{"formula": "In₆AlP₄As₃", "sg": "Cm", "case": "neutral As_{P} (site 4 of 4), 42-atom host supercell", "xc": "r²SCAN", "mean outward shift of the defect site's first shell of neighbours [Å]": 0.061, "largest shift of a host atom [Å]": 0.062}
{"formula": "Co2FeAl", "sg": "Fm-3m", "case": "Zn substituting for Fe, 1 in 8", "xc": "PBEsol+DMFT", "largest lasting moment of a d shell in the paramagnet [μB]": 2.569, "largest instantaneous moment of a d shell [μB]": 2.782}
{"formula": "Ag6SnSb", "sg": "P4/mmm", "case": "Cd substituting for Sn, 1 in 4", "xc": "rMS-RPBEl", "remark": "doubtful: it includes the strain energy of another functional's geometry", "substitution energy [eV]": 0.1}
{"formula": "FrTl₂Cl₃", "sg": "I4/mmm", "case": "(100) slab, 4.7-Å-thick slab", "xc": "mBEEF", "electron affinity [eV]": 1.8}
{"formula": "ZrMn2B2", "sg": "I4/mmm", "case": "(100) surface, 10.1 Å film", "xc": "r²SCAN", "surface energy [J/m²]": 2.4}
{"formula": "SrPtWO6", "sg": "P312", "case": "neutral He interstitial, 27-atom cell", "xc": "HSE06", "largest shift of a host atom [Å]": 0.034}
{"formula": "FeNiCu2", "sg": "P4mm", "case": "(110) surface, 7.1 Å film", "xc": "r²SCAN", "magnetic moment [μB per atom]": 0.9}
{"formula": "CsC₂N₅", "sg": "C2/c", "case": "(001) slab, 15.0-Å-thick slab", "xc": "optB88-vdW", "calculated smallest direct gap [eV]": 4.373}
{"formula": "LuCuO₂", "sg": "P6₃/mmc", "case": "Sr_{Lu}, on 1 of 8 sublattice sites", "xc": "r2SCAN+D3(BJ)-ATM", "substitution energy [eV]": 3.5}
{"formula": "Cs₂IrClBr₅", "sg": "I4mm", "xc": "r²SCAN", "lattice constant a [Å]": 7.467, "lattice constant c [Å]": 10.93}
{"formula": "Rb₂NaAs", "sg": "P6₃/mmc", "case": "Ge_{As}, on 1 of 8 sublattice sites", "xc": "r²SCAN", "lattice constant a [Å]": 5.470, "lattice constant c [Å]": 11.21, "mean distance from the doped site to its 3 nearest neighbours [Å]": 3.220, "change in volume per atom [%]": 1.143}
{"formula": "ZnBi₂O₆", "sg": "P3̄1m", "case": "(112̄0) slab, 10.9-Å-thick slab", "xc": "PBEsol", "surface energy [J/m²]": 0.9}
{"formula": "Y₃SeS₂", "sg": "P3̄m1", "case": "neutral Nᵢ, 24-atom host supercell", "xc": "r2SCAN+SOC", "density of states within about 0.4 eV of the Fermi level [states/eV per atom]": 0.382}
{"formula": "BaAg2GaGe", "sg": "P4/nmm", "case": "neutral Ga vacancy, 30-atom cell", "xc": "r²SCAN", "mean outward shift of the defect site's first shell of neighbours [Å]": 0.045, "largest shift of a host atom [Å]": 0.279}
{"formula": "KBaCoH₆", "sg": "F4̄3m", "case": "Eu_{K}, on 1 of 8 sublattice sites", "xc": "HSE06", "remark": "doubtful", "calculated widest gap near the Fermi level [eV]": 2.201, "net spin moment of the cell [μB]": 7.25, "largest spin moment on one atom [μB]": 6.896}
{"formula": "TiCoAgAl", "sg": "P4mm", "xc": "SOGGA", "calculated band gap [eV]": 0.0}
{"formula": "SrRh₂Bi₂", "sg": "P2₁/m", "xc": "PBEsol", "density of states within about 0.2 eV of the Fermi level [states/eV per atom]": 0.624}
{"formula": "SrTe2", "sg": "I4/mcm", "case": "(100) surface, 6.9 Å film", "xc": "PBEsol", "calculated smallest direct gap [eV]": 1.236}
{"formula": "W₂S₃Se", "sg": "R3m", "xc": "r2SCAN+D3(BJ)", "lattice constant a [Å]": 3.202, "lattice constant c [Å]": 37.67, "density [g/cm³]": 8.084, "mean distance to the nearest neighbour [Å]": 2.427, "mean distance from Se to its 3 nearest neighbours [Å]": 2.519}
{"formula": "LaFeIrSi2", "sg": "I-4m2", "case": "(100) surface, 12.2 Å film", "xc": "HSE06", "calculated band gap [eV]": 0.0}
{"formula": "Ruddlesden-Popper Sr₂TiO₄", "case": "H_{O} (next to 1 Ti), on 1 of 20 sublattice sites", "xc": "r²SCAN", "lattice constant a [Å]": 3.904, "lattice constant c [Å]": 12.59, "mean distance from the doped site to its nearest neighbour [Å]": 2.305, "change in volume per atom [%]": 0.792}
{"formula": "TiNb₃Ir₄Co₄", "sg": "Imm2", "xc": "HSE06", "density of states within about 0.4 eV of the Fermi level [states/eV per atom]": 0.503}
{"formula": "In₂Te", "sg": "C2/m", "xc": "HSE06", "density of states within about 0.2 eV of the Fermi level [states/eV per atom]": 0.294}
{"formula": "orthorhombic perovskite LaVO₃", "xc": "PBEsol+DMFT", "remark": "not the ground state", "largest lasting moment of a d shell in the paramagnet [μB]": 1.901, "largest instantaneous moment of a d shell [μB]": 2.128}